Simulation summary

compound  case  method  result
scheelite-type lutetium orthovanadate  point defect C(O), on 1 of 16 sublattice sites  PBEsol+DMFT  maximum long-time d-shell magnetic moment in the paramagnetic phase 0.178 μ_B; maximum equal-time d-shell moment 1.514 μ_B
Zr3S2Se4  neutral Se vacancy (site 2 of 2) in a sheet, 27-atom cell  DFT-HSE06  computed largest spacing between adjacent energy levels near the Fermi level 1.528 eV